Simulation summary

At the r2SCAN+D3(BJ)+SOC level, Hf₅ZrP₂As₂ (space group Amm2) (remark: doubtful: it includes the strain energy of another functional's geometry) shows an energy of mixing from Hf3PAs and Zr3PAs in the Cmcm structure of 7.675 meV/atom.